## cubic Cl₆K₂Re
HSE06 results
theoretical least direct gap: 3.01 eV

## Ag₄InMg₃ (R3̄m)
r2SCAN results
colour CIELAB (L*): 85
colour CIELAB (a*): -2
colour CIELAB (b*): -8
colour CIELAB (C*): 8

## GeIr₂SiSr (I4mm)
HSE06 results
theoretical band gap: 0.00 eV

## BiCe₂H₃ (C2/m)
r2SCAN results
mean Bader charge (Ce): 1.65 e
mean Bader charge (Bi): -1.37 e
mean Bader charge (H): -0.64 e